At the r2SCAN meta-GGA level, NaTl3W2O8 [#164] shows an EFG Vzz (Na) of -0.75 ×10²¹ V/m², an asymmetry parameter of the electric field gradient at Na of 0.00, an abs(CQ) for Na of 1.88 MHz, a highest nuclear quadrupole resonance frequency of sodium of 0.941 MHz, an EFG Vzz (W) of -3.06 ×10²¹ V/m² and an asymmetry parameter of the electric field gradient at W of 0.00.
According to r²SCAN+rVV10 shifted to the HSE06 gap, Rb3KIn2Br6 [#12] has a lowest photon energy with direct absorption coefficient α_dir ≥ 1 μm⁻¹ of 3.81 eV, a calculated offset of the absorption onset above the band gap of 0.17 eV, a lowest photon energy with direct absorption coefficient α_dir ≥ 10 μm⁻¹ of 4.23 eV, a direct absorption coefficient at 589 nm of 0.00 per μm and a photovoltaic efficiency limit of a 0.5 μm film from direct optical transitions of 0.3 %.
According to r2SCAN meta-GGA, SrPdSn2Si [#107] has a ΔHf of -0.5 eV atom⁻¹.
According to r2SCAN meta-GGA, Ba2MgPt4In3 [P-4m2] has an orbital-resolved DOS at EF for Ba 5d (eV⁻¹ per Ba atom) of 0.46, an orbital-resolved DOS at EF for Pt 5d (eV⁻¹ per Pt atom) of 0.25, an orbital-resolved DOS at EF for In 5s (eV⁻¹ per In atom) of 0.099 and an orbital-resolved DOS at EF for In 5p (eV⁻¹ per In atom) of 0.58.